SrCd2O3 (space group Immm) was studied in DFT (PBEsol), where its bulk modulus B equals 104 GPa.
InAl6N7 (space group R3m, no. 160) was studied in PET-OMat-S+D3(BJ) (machine-learned potential), where its C44 equals 99.96 GPa, its Poisson's ratio (Voigt–Reuss–Hill average) equals 0.246, its empirically estimated Vickers hardness equals 17.09 GPa, its longitudinal acoustic velocity (polycrystalline average) equals 9.173 km s⁻¹, its transverse sound velocity v_t of the polycrystalline aggregate equals 5.322 km s⁻¹ and its Debye temperature from elastic wave velocities equals 787.7 K.
LiBaP (space group P6_3/mmc, no. 194) was studied in HSE06 hybrid DFT, where its calculated E_gap equals 1.7 eV.
Within SCAN, MgYZn2Hg (space group I-4m2) is found to have an electronic density of states near the Fermi level (within about 0.2 eV) of 0.536 states/eV per atom.
Within HSE06+BSE, CdSnF6 (space group Fm-3m, no. 225) is found to have an E_b (lowest direct exciton) of 1.309 eV and a n_BSE(589 nm) of 1.498.
Within r2SCAN+D3(BJ), Ca2CdIBr5 (space group Cm, no. 8) (uniaxial strain ∥ [010]: +2.4%) is found to have an a of 14.44 angstrom, a b of 4.285 angstrom, a c-axis length of 9.871 angstrom, a ρ_calc of 4.021 g/cc, a mean nearest-neighbour distance of 2.867 angstrom and a minimum first-shell distance around Cd of 2.822 angstrom.
La4Hg3Zn (space group P4/mmm) (at 8 GPa) was studied in HISS, where its calculated E_gap equals 0.0 eV.
LaNi2Ga (space group P6_3/mmc, no. 194) was studied in HSE06 hybrid DFT, where its electronic density of states near the Fermi level (within about 0.2 eV) equals 0.516 states/eV per atom.
SrSiF6 (space group R-3, no. 148) was studied in r2SCAN meta-GGA, where its lowest q = 0 optical phonon frequency ν_opt (minus sign if imaginary) equals 103.8 cm⁻¹, its average ε_∞ equals 1.940, its n_∞ (orientational average) equals 1.393 and its birefringence (n_e − n_o) equals 0.004.
Within r2SCAN+D3(BJ), Bi3InS6 (space group R3m, no. 160) is found to have a lowest q = 0 optical phonon frequency ν_opt (minus sign if imaginary) of 17.42 cm⁻¹.
Within r2SCAN+rVV10, MnRh2Ga (space group Fm-3m, no. 225) (uniaxial strain ∥ [001]: -0.75%) is found to have a calculated E_gap of 0.0 eV.
Within PBEsol+D3(BJ), ordered Sn0.5Si0.125Ge0.375 (space group Cm, no. 8) is found to have a calculated E_gap of 0.0 eV.
Pt5S3Se5Te2 (space group P3m1) (at 2 GPa) was studied in r2SCAN+D3(BJ), where its lowest q = 0 optical phonon frequency ν_opt (minus sign if imaginary) equals 19.78 cm⁻¹.
Within DFT-LDA, Sr2CoRuFe2Si4 (space group C222) (remark: doubtful: it includes the strain energy of another functional's geometry) is found to have an E_form of -0.6 eV atom⁻¹.
Within HSE06 hybrid DFT, ordered Ga0.5Al0.5As0.25P0.5Sb0.25 (space group Cmm2, no. 35) is found to have an E_form of -0.5 eV atom⁻¹.
Within DFT-LDA, ZrNi2Ag3 (space group P6/mmm, no. 191) (lattice fixed to that of ZrNi2Zn3) is found to have a magnetic moment per atom of 0.0 μB/atom.